DFT results

Formula	Space group	Case	Functional	Remark	Result
Nb<sub>2</sub>O<sub>5</sub>	Pmmn	(010) in-plane biaxial strain of +0.75%	DFT-r2SCAN	-	direction-averaged hole mass m<sub>h</sub> (harmonic mean) 2.125 m0; energy relative to the unstrained structure 0.947 meV atom⁻¹; mean biaxial stress (tension positive) 1.712 GPa
CaSnO<sub>2</sub>S	P4/mmm	under 3 GPa pressure	PET-OMat-S (machine-learned potential)	-	average volume per atom 16.5 A^3/atom
La<sub>3</sub>Ti<sub>2</sub>AlO<sub>9</sub>	P-3m1	shear strain of +4.5% between the [0001] and [11-20] directions	DFT-PBE	-	mean nearest-neighbour distance 2.071 Å; shortest Al–neighbor distance in the first coordination shell 1.857 Å; d<sub>max</sub> from Al to its first coordination shell 1.938 Å
HgCd<sub>3</sub>S<sub>4</sub>	P3m1	-	PBE+D3(BJ)	doubtful: it includes the strain energy of another functional's geometry	formation energy from the elements -0.58 eV atom⁻¹
WSSe	-	2D sheet, uniaxially strained in-plane by +3%, normal to a shortest lattice vector	GFN1-xTB (tight binding)	-	calculated bandgap 1.91 eV
trigonal In₂AlBi₃	P3m1, #156	-	DFT-PBEsol	-	density 6.811 g/cm^3; mean nearest-neighbour distance 2.827 Å; lattice parameter a 4.666 Å; c 11.43 Å; average distance from the Bi site to its 4 nearest neighbors 2.858 Å
K<sub>2</sub>TaVO<sub>6</sub>	Amm2	(001) in-plane biaxial strain of -2.25%	DFT-PBEsol	-	d<sub>max</sub> from K to its first coordination shell 2.828 Å; (001) out-of-plane strain 1.718 %
Sc<sub>3</sub>AlO<sub>6</sub>	R3	-	RPBE	without LO-TO splitting	highest phonon wavenumber at q = 0 (without LO–TO splitting) 636 cm^-1